First-principles data

When RuO4 adsorbed on a full inhibitor layer of (dimethylamino)dimethyl(octyl)silane (bound by SiMe2(nOct)(NMe2) + H* → SiC10H23* + C2H7N; 2.8 per nm²) on non-crystalline SiO₂ with 4.1 surface OH groups per square nanometer (1.45 nm² cell, gas at 10 Pa) is calculated with transition-state theory on HSE06-D3(BJ)//r²SCAN+rVV10 (remark: not checked against measurements; one patch of a glass that a learned potential made; the slab has a lower form; with estimated vibrations), the log10(θ) at adsorption-desorption equilibrium for the intact molecule, 250 °C, reactions ignored is -6.2.
We ran transition-state theory on rev-vdW-DF2//r²SCAN+rVV10 on tricarbonyl(trimethylenemethane)ruthenium adsorbed on Cu (111), bare (0.88 nm² cell, gas at 10 Pa) (remark: this method missed its lab check on desorption; a lower, reacted state exists) and found that its log10(θ) at adsorption-desorption equilibrium for the intact molecule, 250 °C, reactions ignored is -13.1.